DFT results

[HSE06 on r2SCAN geometries] amorphous In-Ga-Zn oxide (In:Ga:Zn = 2:3:1), O atom (bonded to 1 In and 2 Ga; to 2 In and 2 Ga without the defect; 2.20 Å from the defect) at interstitial H (charge -1; as a hydroxyl; nearest metals Ga at 2.3 Å, In at 2.7 Å, In at 2.8 Å, In at 3.1 Å and Ga at 3.2 Å) (remark: such values missed their lab check; a learned potential made the glass; it may ionize in a larger cell; metals trap two of the electrons, and in HSE06 such forms are almost never as stable as charge +1; the sign means little, as η is near 1): ¹⁷O NMR quadrupolar coupling parameter C_Q = 3.70 MHz
[LAK on r2SCAN geometries] amorphous In-Ga-Zn oxide (In:Ga:Zn = 5:1:3), O atom (bonded to 2 In and 2 Zn; 2.84 Å from the defect) at an O vacancy holding two H (charge +2; as one H on metal and a hydroxyl; the missing O was bonded to 2 In, 1 Ga and 1 Zn; nearest metals In at 2.2 Å, Zn at 2.2 Å, In at 2.3 Å, Ga at 2.3 Å and In at 3.4 Å) (remark: such values missed their lab check; a learned potential made the glass; the sign means little, as η is near 1): ¹⁷O NMR quadrupolar coupling parameter C_Q = 2.22 MHz
[r²SCAN] amorphous indium gallium oxide with an atomic In:Ga ratio of 1:2, O atom (bonded to 3 In and 1 Ga at 1.93 to 2.33 Å), undefected host, quenched structure no. 7 (remark: such values missed their lab check; a learned potential made the glass): ¹⁷O NMR quadrupolar coupling parameter C_Q = 2.20 MHz, EFG asymmetry parameter η = 0.14
[HSE06 on r2SCAN geometries] amorphous In-Zn oxide (In:Zn = 2:1), O atom (neighbours Zn at 1.95 Å (which has 5 O), In at 2.10 Å (6 O), In at 2.20 Å (5 O), In at 2.36 Å (6 O); 2.47 Å from the defect) at interstitial H (charge -1; as H on metal; nearest metals Zn at 2.0 Å, In at 2.0 Å, Zn at 2.0 Å, Zn at 2.3 Å and Zn at 3.1 Å) (remark: such values missed their lab check; a learned potential made the glass; it may ionize in a larger cell; usually not the lowest form at this charge): ¹⁷O NMR quadrupolar coupling parameter C_Q = 2.36 MHz, EFG asymmetry parameter η = 0.82
[LAK on r2SCAN geometries] amorphous mixed oxide of indium, gallium and zinc in the atomic proportions 1:2:1, O atom (bonded to 2 In, 1 Ga and 1 Zn; 2.69 Å from the defect) at an O vacancy holding one H (charge -1; as H on metal; the missing O was bonded to 1 In, 1 Ga and 1 Zn; nearest metals In at 1.6 Å, Zn at 1.9 Å, Ga at 2.1 Å, Ga at 3.1 Å and Ga at 3.3 Å) (remark: such values missed their lab check; a learned potential made the glass; it may ionize in a larger cell; metals trap two of the electrons, and in HSE06 such forms are almost never as stable as charge +1; includes a lasting rearrangement of the glass): ¹⁷O NMR quadrupolar coupling parameter C_Q = 4.68 MHz
[r²SCAN] amorphous mixed oxide of indium, gallium and zinc in the atomic proportions 1:3:6, O atom (bonded to 2 Ga and 1 Zn; 3.55 Å from the defect) at an O vacancy holding one H (charge -1; as H on metal; the missing O was bonded to 1 In, 1 Ga and 2 Zn; nearest metals Zn at 1.5 Å, Ga at 1.7 Å, Zn at 2.0 Å, In at 2.6 Å and Ga at 3.5 Å) (remark: such values missed their lab check; a learned potential made the glass; metals trap two of the electrons, and in HSE06 such forms are almost never as stable as charge +1): ¹⁷O NMR quadrupolar coupling parameter C_Q = 4.90 MHz, EFG asymmetry parameter η = 0.74
[LAK on r2SCAN geometries] amorphous indium zinc oxide with an atomic In:Zn ratio of 1:2, O atom (bonded to 1 In and 3 Zn; 3.15 Å from the defect) at an O vacancy holding one H (charge +1; as H on metal; the missing O was bonded to 1 In and 3 Zn; nearest metals Zn at 1.9 Å, Zn at 1.9 Å, In at 2.4 Å, Zn at 2.8 Å and In at 3.0 Å) (remark: such values missed their lab check; a learned potential made the glass; includes a lasting rearrangement of the glass): ¹⁷O NMR quadrupolar coupling parameter C_Q = 2.67 MHz
[LAK on r2SCAN geometries] amorphous InGaZnO4 (a-InGaZnO4), O atom (bonded to 3 In and 1 Ga; 3.40 Å from the defect) at an O vacancy with one H 3.5 Å away (charge -1; as H on metal; the missing O was bonded to 3 In and 1 Ga; the metals nearest to the vacant site are In at 1.6 Å, In at 1.8 Å, In at 2.2 Å, Zn at 3.5 Å and Ga at 3.6 Å) (remark: such values missed their lab check; a learned potential made the glass; metals trap two of the electrons, and in HSE06 such forms are almost never as stable as charge +1): ¹⁷O NMR quadrupolar coupling parameter C_Q = 1.56 MHz